Calculated properties

Calculations on the (11-20) facet of hexagonal molybdenum monoarsenide (MoAs) [P-6m2] (5.0 Å film) with HSE06 yield a DOS within ~0.2 eV of EF of 0.289 states/eV per atom.
With r2SCAN, we obtain for the (10-10) surface of Ti2Al [P-62m] (13.0 Å film) a DOS within ~0.2 eV of EF of 0.657 states/eV per atom.
Calculations on a (001) slab of SnAg5Sc6 (about 7 Å thick ({110} on the underlying cubic axes)) with PBEsol yield a DOS within ~0.2 eV of EF of 1.127 states/eV per atom.
Calculations on hexagonal In3AgPt2Y3 [P-62m] with TM yield a DOS within ~0.2 eV of EF of 0.532 states/eV per atom.
Calculations on monoclinic Ga3La [C2/m] with r2SCAN yield a DOS within ~0.2 eV of EF of 0.210 states/eV per atom.
With HSE06, we obtain for a (010) film of AgAuCuSn (about 9 Å thick (on the ordered crystal's own axes)) a DOS within ~0.2 eV of EF of 0.238 states/eV per atom.
Calculations on the (100) facet of tetragonal GaAgLa6 [I4/mmm] (13.3 Å film) with HSE06 yield a DOS within ~0.2 eV of EF of 0.819 states/eV per atom.
With PBEsol, we obtain for the (0001) facet of rhombohedral Pt4Rh [R-3m] (11.2 Å film) a DOS within ~0.2 eV of EF of 1.880 states/eV per atom.
Calculations on the (010) facet of orthorhombic AlAu2Pd3 [Cmmm] (6.2 Å film) with r2SCAN+SOC yield a DOS within ~0.2 eV of EF of 0.306 states/eV per atom.
With r2SCAN+SOC, we obtain for the (010) facet of orthorhombic BiRhCa [Pnma] (4.7 Å film) a DOS within ~0.2 eV of EF of 0.619 states/eV per atom.
With rev-vdW-DF2, we obtain for TiSnTaS6 [Cm] a DOS within ~0.2 eV of EF of 0.298 states/eV per atom.
Calculations on the (001) facet of tetragonal AuTi2 [I4/mmm] (16.7 Å film) with r2SCAN yield a DOS within ~0.2 eV of EF of 1.145 states/eV per atom.